First-principles data

tetragonal hafnium(IV) chloride in #121, keeping the TiCl4 lattice | HSE06+D3 | lowest zone-centre optic mode frequency (negative when imaginary): 59.15 1/cm
tetragonal Ni4BC in #123, keeping the Ag4BC lattice | r2SCAN | lowest zone-centre optic mode frequency (negative when imaginary): -295.5 1/cm
monoclinic BiSbTe5 in #8, -1% uniaxial deformation along [010] | PET-MAD-S 1.6+D3(BJ) (machine-learned potential) | lowest zone-centre optic mode frequency (negative when imaginary): 36.69 1/cm
triclinic AsPO2F6 in #2, external pressure of 8 GPa | r2SCAN+D3(BJ) | lowest zone-centre optic mode frequency (negative when imaginary): 68.17 1/cm
Rh2PdAuNi4Ge4 in I4mm, +0.8% biaxial strain in the (001) plane | PBEsol | lowest zone-centre optic mode frequency (negative when imaginary): 64.59 1/cm
orthorhombic AlNbTi in #44 | MACE-MPA-0 (machine-learned potential) | lowest zone-centre optic mode frequency (negative when imaginary): 153.3 1/cm
rhombohedral In2LaNaCl6 in #146 | r2SCAN | lowest zone-centre optic mode frequency (negative when imaginary): 30.72 1/cm | average electronic part of the relative permittivity: 3.260 | static refractive index n(0) averaged over directions: 1.806 | signed birefringence (n_ε − n_ω): -0.013
orthorhombic RhCoLa in #74, keeping the LaIrRh lattice | r2SCAN | lowest zone-centre optic mode frequency (negative when imaginary): 78.46 1/cm